Task: estimate the r2SCAN result for the tetragonal TlICl4(001) surface in I4/mcm.
Answer: γ_surf 0.05 J/m2